## NiFeMn4B4 in C2/m, No. 12
PBEsol results
average of the 15 shortest interatomic distances from the Mn site: 2.456 Å